According to PBE+D3, inverse spinel magnesium ferrite in No. 74 (remark: D3 may have made this false) has a net magnetic moment of 0.01 μB per atom. In experiments on MgFe2O4 (spinel, Fd-3m), the saturation moment per atom is 0.157 μB (extrapolated to 0 K).
At the HSE level, spinel tin nitride in No. 227 shows a calculated least direct gap of 1.77 eV. Measurements on it find a band gap of 1.6 eV (γ, spinel, direct, approximate).